First-principles data

We ran transition-state theory on optB88-vdW//r2SCAN+rVV10 (no better than guessing on published processes) on the initial uptake of bis(ethylcyclopentadienyl)ruthenium after the inhibitor acetylacetone (enol) (100 Pa; a full layer wherever it stays) on uncovered Ru(0001) vs. AlN(0001) with fractional coverages of 0.75 for NH2 and 0.25 for NH3 on the outermost Al sites (precursor supplied at 10 Pa) (remark: r2SCAN+rVV10 missed its lab check on sticking probabilities; first steps on ideal surfaces, not a film's selectivity; this approach missed its lab check on selectivity; uptake on AlN may be too low; uptake on Ru(0001) is rough) and found that its log10 of the relative uptake rate on Ru(0001) versus AlN at 150 °C is 29.7, its log10 of the relative uptake rate on Ru(0001) versus AlN at 250 °C is 23.8 and its log10 of the relative uptake rate on Ru(0001) versus AlN at 350 °C is 19.8.